Simulation summary

Formula & Space group & System & Method & Remark & E_pl of the lowest plasmon mode (best-conducting or average polarization) [eV] \\
\hline
strontium arsenide SrAs & R3̄m & wavelength: 633, thickness: 10 & r²SCAN+rVV10, for the best-conducting or the mean polarisation & above a zero of ε1 at 0.30 eV that is too damped to count & 6.99 \\
Li₃BaHg₂ intermetallic & P6/mmm & - & r²SCAN, for the best-conducting or the mean polarisation & - & 4.35 \\